First-principles data

olivine-type Mg₂SnSe₄, (121)-oriented surface / r²SCAN / surface energy: 0.4 J/m²